Computed values

| Crystal | Case | Theory | Remark | G(top) − G(bottom) at 25 °C for the two points that set the ωB97M-V barrier [kJ/mol] |
|---|---|---|---|---|
| Si–C bond cleavage in the SiC or SiCO cluster model Si(OH)2F-CH2SiH3 by HF in aqueous solution | 3 additional explicit water molecules, 1 M etchant, direct pathway without adduct formation | B3LYP-D4/C-PCM | this method missed its lab check | 174.1 |
| acid hydrolysis of the Ti–N bond by aqueous H3O⁺ in the Ti(OH)3-NHTi(OH)3 cluster model of an oxidized titanium nitride surface | microsolvated by 3 additional H2O, c(etchant) = 1 mol/L, bond hydrolysis | B3LYP-D4/C-PCM | this method missed its lab check; the metal has fewer neighbors than in many solids, so may react far more easily than its film; the metal may hold too few waters; ωB97M-V's barriers on metals are below measured ones; forms with a further bridge, which can be much lower, were left out | 24.6 |
| aqueous oxidation of the Ge-H bond of GeH(GeH3)2-H (a cluster model of germanium) by H2O2 with F⁻ | concerted oxidation pathway, 3 extra explicit waters, 1 mol L⁻¹ pre-associated etchant | B3LYP-D4/C-PCM | this method missed its lab check; B3LYP-D4 and ωB97M-V disagree, so the saddle may be misplaced; ωB97M-V's barriers for Ge and SiGe are far above those from measured etch rates | 118.0 |
| water-induced Si–Si bond scission in the Si(SiH3)3-SiH3 cluster model of silicon in aqueous solution | direct reaction in pure water with 3 more waters included explicitly, no intermediate adduct | B3LYP-D4/C-PCM | this method missed its lab check | 169.2 |